Computed values

1. 2H-MoS2 (space group P63/mmc), Se on S's site next to interstitial H, 2H polytype, at the measured lattice, charge -1, atom: Mo with 5 S at 2.40 Å and 1 Se at 2.53 Å, 2.5 Å from the defect: PBEsol ΔSCF on r2SCAN geometries (remark: such values missed their lab check, which had only other elements) ΔBE(Mo 3d) vs. defect-free bulk -0.28 eV
2. gaseous Rh(EtCp)2, name: bis(ethylcyclopentadienyl)rhodium: G0W0@ωB97X-D3(BJ)//ωB97X-D3(BJ) (remark: not checked against measurements) negative of the energy of occupied level 13 relative to vacuum, counted from the highest, degenerate levels grouped 12.4 eV, negative of the energy of occupied level 14 relative to vacuum, counted from the highest, degenerate levels grouped 13.0 eV, negative of the energy of occupied level 15 relative to vacuum, counted from the highest, degenerate levels grouped 13.0 eV, negative of the energy of occupied level 16 relative to vacuum, counted from the highest, degenerate levels grouped 13.5 eV, negative of the energy of occupied level 17 relative to vacuum, counted from the highest, degenerate levels grouped 13.6 eV, negative of the energy of occupied level 18 relative to vacuum, counted from the highest, degenerate levels grouped 13.8 eV